Computed values

r2SCAN meta-GGA run on tetragonal Pd6CuAg (P4/mmm, #123) finished: field gradient Vzz (Cu) = -0.23 ×10²¹ V/m², field gradient's asymmetry (Cu) = 0.00, quadrupole coupling size (Cu) = 1.20 MHz, highest NQR line (Cu) = 0.601 MHz, field gradient Vzz (Ag) = 0.36 ×10²¹ V/m², field gradient's asymmetry (Ag) = 0.00
r2SCAN meta-GGA run on triclinic Co4Ni7Rh (P-1, #2) finished: mean Bader basin volume (Co) = 10.5 Å³, mean Bader basin volume (Ni) = 10.7 Å³, mean Bader basin volume (Rh) = 14.2 Å³
r²SCAN+U+rVV10 run on monoclinic C6H10BaNiO11 (Cc, #9) finished: electron effective mass = 27.00 electron masses
r²SCAN+rVV10 run on hexagonal lanthanum bromide (P63/m, #176) finished: hole mass (in the ab plane) = 3.0 m_e, hole mass (along c) = 1.3 m_e